[PBEsol ΔSCF on r2SCAN+rVV10 geometries] hydroxylated monoclinic (-111) ZrO2 with surface densities of 2.3 × 10¹⁴ cm⁻² terminal OH, 2.3 × 10¹⁴ cm⁻² bridging OH and 2.3 × 10¹⁴ cm⁻² H2O, surface Zr atom (bonded to 7 O; 2.7 Å below the surface's top heavy atom; one of 9 alike) (remark: its lab check passed, but had no case like this; less sure for a transition metal in a compound): E_B(Zr 3d5/2) − E_B(substrate Zr 3d5/2) = 0.14 eV